Q: What does r²SCAN+D3(BJ) give for a neutral Se vacancy (site 1 of 7) in V2Pt2SSe7 (space group Pm) (24-atom cell)?
A: The density of electronic states g(E) within roughly 0.4 eV on either side of the Fermi level is 0.338 states/eV per atom, the spin polarization near the Fermi level is 40.61 %, the total spin moment per cell is 3.663 μ_B and the largest on-site spin moment is 1.271 μ_B.

Q: What does r²SCAN give for tetragonal ScZrN$_{2}$ (space group #123)?
A: The density of electronic states g(E) within roughly 0.4 eV on either side of the Fermi level is 0.218 states/eV per atom.

Task: estimate the optB88-vdW result for substitutional Si on the Ge site (SiGe) (site 7 of 7) in orthorhombic SnGe$_{7}$ (space group #44) (1 in 28).
Answer: density of electronic states g(E) within roughly 0.4 eV on either side of the Fermi level 0.087 states/eV per atom

Q: What does GGA-PBEsol give for a neutral Hf vacancy (VHf) in hexagonal HfZrSnN (space group #187) (32-atom cell)?
A: The density of electronic states g(E) within roughly 0.4 eV on either side of the Fermi level is 0.406 states/eV per atom.

Task: estimate the HSE12s result for ZrTiSi (space group P31m).
Answer: density of electronic states g(E) within roughly 0.4 eV on either side of the Fermi level 0.502 states/eV per atom

Q: What does HSE03 give for substitutional Ag on the In site (AgIn) in monoclinic Mg$_{7}$In (space group #12) (1 in 4)?
A: The density of electronic states g(E) within roughly 0.4 eV on either side of the Fermi level is 0.381 states/eV per atom.

Q: What does optB88-vdW give for tetragonal LaGa$_{2}$Al$_{2}$ (space group #139)?
A: The density of electronic states g(E) within roughly 0.4 eV on either side of the Fermi level is 0.417 states/eV per atom.

Q: What does r²SCAN give for a neutral Zr vacancy (VZr) (11-fold site) in triclinic Zr$_{3}$Pd$_{4}$Sb$_{4}$ (space group #1) (33-atom cell)?
A: The density of electronic states g(E) within roughly 0.4 eV on either side of the Fermi level is 0.442 states/eV per atom.

Task: estimate the GGA-PBEsol result for substitutional Si on the Ge site (SiGe) in tetragonal YPdZnGe$_{2}$ (space group #119) (1 in 10).
Answer: density of electronic states g(E) within roughly 0.4 eV on either side of the Fermi level 0.221 states/eV per atom

Q: What does r²SCAN give for Mn substituting for Co in TiRhCoIn (space group I-4m2) (1 in 8)?
A: The density of electronic states g(E) within roughly 0.4 eV on either side of the Fermi level is 0.395 states/eV per atom, the spin polarization near the Fermi level is -13.64 %, the total spin moment per cell is 1.151 μ_B and the largest on-site spin moment is 3.147 μ_B.

Task: estimate the optB88-vdW result for a substitutional Cd atom (CdZn) (site 1 of 2) in rhombohedral Zn (space group #166) (16.7% Cd).
Answer: density of electronic states g(E) within roughly 0.4 eV on either side of the Fermi level 0.263 states/eV per atom

Task: estimate the r²SCAN result for orthorhombic Mn$_{2}$CoSi (space group #47) (remark: doubtful).
Answer: density of electronic states g(E) within roughly 0.4 eV on either side of the Fermi level 0.448 states/eV per atom, spin polarization near the Fermi level 92.89 % and largest on-site spin moment 3.233 μ_B

Q: What does r²SCAN give for monoclinic Fe$_{5}$Ni$_{6}$Si (space group #12)?
A: The density of electronic states g(E) within roughly 0.4 eV on either side of the Fermi level is 0.594 states/eV per atom, the spin polarization near the Fermi level is -47.75 % and the largest on-site spin moment is 3.014 μ_B.

Task: estimate the HISS result for a neutral Pd vacancy (VPd) (site 1 of 3) in orthorhombic Pd$_{5}$Au$_{2}$Cu (space group #55) (32-atom cell).
Answer: density of electronic states g(E) within roughly 0.4 eV on either side of the Fermi level 0.513 states/eV per atom

Task: estimate the GGA-PBEsol result for Hf substituting for Y in tetragonal YC2 (space group I4/mmm) (1 in 8).
Answer: density of electronic states g(E) within roughly 0.4 eV on either side of the Fermi level 0.255 states/eV per atom

Q: What does r²SCAN give for hexagonal BaCuSi (space group #187)?
A: The density of electronic states g(E) within roughly 0.4 eV on either side of the Fermi level is 0.728 states/eV per atom.

Task: estimate the HSE result for orthorhombic Sc$_{4}$Cu$_{3}$Ag$_{3}$ (space group #38).
Answer: density of electronic states g(E) within roughly 0.4 eV on either side of the Fermi level 0.480 states/eV per atom and mixing energy relative to Sc$_{2}$Ag$_{3}$ and Sc$_{2}$Cu$_{3}$ in the I4/mmm structure 21.61 meV atom⁻¹

Q: What does GGA-PBEsol give for neutral antisite In on the Hf sublattice (InHf) in tetragonal HfRu$_{2}$In (space group #123) (32-atom cell)?
A: The density of electronic states g(E) within roughly 0.4 eV on either side of the Fermi level is 0.719 states/eV per atom.

Q: What does HSE give for substitutional W on the Nb site (WNb) (site 1 of 2) in hexagonal NbSe$_{2}$ (space group #194) (25% W)?
A: The density of electronic states g(E) within roughly 0.4 eV on either side of the Fermi level is 0.467 states/eV per atom.

Q: What does LAK give for substitutional Si on the Al site (SiAl) in hexagonal SrPt$_{3}$Al$_{2}$ (space group #191) (16.7% Si)?
A: The density of electronic states g(E) within roughly 0.4 eV on either side of the Fermi level is 0.277 states/eV per atom.

Task: estimate the r²SCAN result for substitutional Pt on the Fe site (PtFe) in orthorhombic FeAl$_{6}$ (space group #63) (1 in 4).
Answer: density of electronic states g(E) within roughly 0.4 eV on either side of the Fermi level 0.334 states/eV per atom

Task: estimate the r²SCAN result for Hg substituting for Al in fluorite-type PtAl2 (space group Fm-3m) (1 in 16).
Answer: density of electronic states g(E) within roughly 0.4 eV on either side of the Fermi level 0.366 states/eV per atom

Task: estimate the MS-PBEl result for cubic TiNbMo$_{2}$ (space group #225).
Answer: density of electronic states g(E) within roughly 0.4 eV on either side of the Fermi level 1.165 states/eV per atom

Task: estimate the r²SCAN result for orthorhombic Y$_{2}$Zn$_{3}$ (space group #63).
Answer: density of electronic states g(E) within roughly 0.4 eV on either side of the Fermi level 0.815 states/eV per atom

Task: estimate the GGA-PBEsol result for a neutral Ti vacancy (VTi) (next to 4 C and 2 O) in orthorhombic Ti$_{4}$C$_{3}$O (space group #65) (32-atom cell).
Answer: density of electronic states g(E) within roughly 0.4 eV on either side of the Fermi level 0.266 states/eV per atom

Q: What does GGA-PBEsol give for rhombohedral HfZr$_{7}$C$_{4}$N (space group #160) (remark: doubtful: the average over energy may be far from the value at the Fermi level itself, and can even change the other way)?
A: The density of electronic states g(E) within roughly 0.4 eV on either side of the Fermi level is 0.386 states/eV per atom.

Q: What does r²SCAN give for a neutral Si vacancy (next to 4 Si) in Si3C (space group P-3m1) (32-atom cell)?
A: The density of electronic states g(E) within roughly 0.4 eV on either side of the Fermi level is 0.171 states/eV per atom.

Q: What does HSE give for neutral antisite Au on the Bi sublattice (AuBi) in orthorhombic InAu$_{2}$Bi (space group #59) (32-atom cell)?
A: The density of electronic states g(E) within roughly 0.4 eV on either side of the Fermi level is 0.339 states/eV per atom.

Q: What does WC give for triclinic ReWCr$_{10}$ (space group #2)?
A: The density of electronic states g(E) within roughly 0.4 eV on either side of the Fermi level is 0.891 states/eV per atom.

Task: estimate the HSEsol result for orthorhombic NbRhNi$_{2}$ (space group #59).
Answer: density of electronic states g(E) within roughly 0.4 eV on either side of the Fermi level 0.346 states/eV per atom

Task: estimate the N12 result for Ir3Ru (space group Fmmm).
Answer: density of electronic states g(E) within roughly 0.4 eV on either side of the Fermi level 0.984 states/eV per atom

Q: What does r²SCAN give for tetragonal MnNi$_{5}$P (space group #123)?
A: The density of electronic states g(E) within roughly 0.4 eV on either side of the Fermi level is 0.627 states/eV per atom, the spin polarization near the Fermi level is 5.94 % and the largest on-site spin moment is 3.778 μ_B.